{"compound": "Au3SnBiSb", "space_group": "Cmcm", "method": "HSE06", "remark": "doubtful: the cell and its end members may not have kept one structure", "energy of mixing from Au3SnSb2 and Au3SnBi2 in the I4/mmm structure [meV/atom]": 4.775}